{"formula": "orthorhombic Ni4Th4Si7", "sg": "Cmcm", "xc": "DFT-r2SCAN", "E_form [eV/atom]": -0.84}